Computed values

formula; space group; system; functional; cell length a [angstrom]; cell length b [angstrom]; c [angstrom]; average distance from the dopant site to its 4 nearest neighbors [angstrom]; relative change in mean atomic volume [%]
monoclinic Hg1 S1 Se2 Zn2; Cm, No. 8; arsenic atom occupying a selenium lattice site (As_Se) (next to 2 Hg and 2 Zn), 1 in every 12 substituted; DFT-r2SCAN; 13.48; 3.983; 5.816; 2.481; -0.202